First-principles data

1. LiSc(CN2)2 [P2/m]: PBEsol static k value 16.8
2. Pb2ZrSn4F16 (lead zirconium tin fluoride) [C2/c]: r²SCAN+rVV10 static k value 27.2
3. LiC2O2 [C2/m]: r2SCAN static k value 5.1
4. Y2O2Se [P-3m1]: r2SCAN static k value 13.5
5. Nb2O5 (niobium oxide) [C2]: r2SCAN static k value 39.8 [expt.: Nb2O5 (amorphous): static permittivity = 40]
6. β-Li2TiO3 [C2/c]: HSE06 static k value 30.6 [expt.: static permittivity = 24.01 (ceramic, microwave frequency, sintered with LiF aid)]
7. NaTcO4 (sodium technetium oxide) [I-42m]: r2SCAN static k value 5.6
8. Na3BN2 [C2/m]: r²SCAN+rVV10 static k value 10.6
9. HgGaBSe4 [Pc]: r²SCAN+rVV10 static k value 12.0
10. Dion–Jacobson CsBa2Nb3O10: r2SCAN static k value 131.5
11. Ca3P2 (calcium phosphide) [P-3m1]: r2SCAN static k value 14.8
12. Mg3(BO3)2 [Pnnm]: r2SCAN static k value 7.1 [expt.: static permittivity = 7.2 (ceramic, at 16 GHz)]
13. MgHfF6 (magnesium hafnium fluoride) [R-3]: r²SCAN+rVV10 static k value 5.9
14. La2BeO4 (lanthanum beryllium oxide) [P2_1/c]: r2SCAN static k value 29.0
15. LaO(IO3) [Pca21]: r²SCAN+D4 static k value 13.5
16. NaMnO4 (sodium manganese oxide) [I4_1/a]: r2SCAN static k value 8.2
17. NaSnSbTe3 [P3m1]: r²SCAN+rVV10 static k value 93.4
18. Cs9Mo6Re5O40 (cesium molybdenum rhenium oxide) [P1]: r2SCAN static k value 7.0
19. PbS2 (lead sulfide) [I4/mcm]: r²SCAN+rVV10 static k value 59.4
20. AcAgO2 (actinium silver oxide) [R-3m]: r²SCAN+rVV10 static k value 10.0
21. CsRbO2 (cesium rubidium oxide) [C2/c]: r2SCAN static k value 7.6
22. Ca2ScAsO6 [R-3]: r2SCAN static k value 27.2
23. rocksalt MgS [Fm-3m]: r2SCAN static k value 14.5 [expt.: static permittivity = 11 (rock salt)]
24. BiF5 (bismuth fluoride) [I4/m]: r²SCAN+rVV10 static k value 7.2